With HSE06, we obtain for a titanium dopant on a zirconium site next to a nitrogen dopant on an oxygen site in monoclinic ZrO$_{2}$ (remark: the host may rearrange around N_O(+3)) a binding energy (positive means attraction) for N$_\text{O}^{•••}$ + Ti$_\text{Zr}^{×}$ ⇌ (N$_\text{O}$-Ti$_\text{Zr}$)$^{•••}$ of 1.31 eV.
Calculations on Al on Zr's site next to Sr on Hf's site in HfZrO4 (Pc) (an ordered alloy) with HSE06 (remark: the host may rearrange around Al_Zr–Sr_Hf(-1)) yield a binding energy (positive means attraction) for Al$_\text{Zr}$′ + Sr$_\text{Hf}^{×}$ ⇌ (Al$_\text{Zr}$-Sr$_\text{Hf}$)′ of 1.21 eV.